Simulation summary

Formula & System & Functional & Remark & Solute binding energy relative to a substitutional site in bulk MoSi$_{2}$, negative if bound [eV] \\
\hline
MoSi$_{2}$ (C11b), (112)[1$\bar{1}$0] symmetric tilt GB, Zn on Mo site & solute at the most compressed Mo site of the GB, 1 atom per 0.82 nm² & DFT-r2SCAN & not checked against measurements; the solute relaxes over 1 Å off that site & -0.81 \\